Computed values

According to SevenNet-0 (machine-learned potential), the Yb-Pd-Pt compound YbPd3Pt2 (space group Cmmm) (remark: doubtful: the cell and its end members may not have kept one structure) has an excess enthalpy over a mechanical mixture of P6/mmm YbPt5 and P6/mmm YbPd5 of -16.46 meV per atom.